Simulation summary

## CuLuS2 [Pnma]
derived from a calculation of effective masses (r2SCAN on HSE06's structure, without spin-orbit coupling) results
⟨m*⟩(heavier carrier)/⟨m*⟩(lighter carrier) in r2SCAN: 1.86